Calculated properties

## Zr(NMe2)4 adsorbed on chlorinated monoclinic HfO2(-111), with 2.3 terminal Cl and 6.9 bridging Cl per nm², molecular adsorbate, areal density 0.76 nm⁻²
HSE06-D3//r2SCAN+rVV10 results
remark: not checked against measurements
adsorption energy E_ads (negative = exothermic): -0.95 eV